Simulation summary

crystal, space group, system, theory, surface energy averaged over both terminations [J/m^2], mean tensile surface stress τ (in-plane average) [N/m]
Y3Mg3IrPdCu, P-6, "(10-10) surface, ending in half a plane of Mg over MgCu and, on the other side, ending in half a plane of Mg over Pd", r²SCAN, 1.10, 0.6
Pb1 S2 Ta1(10-11), P6₃/mmc, "terminated by a half-occupied layer of S over Pb and, on the other side, terminated by a half-occupied layer of S over S and Ta", r²SCAN, 0.97, 0.3